Simulation summary

ZrTa2Ga2C2 in P63/mmc was studied in r2SCAN, where its net magnetic moment equals 0.0 μB/atom.
Within r2SCAN+rVV10, the (103) surface plane of AlMg2CuTe4 in I-4 is found to have a surface energy of 0.6 J/m2.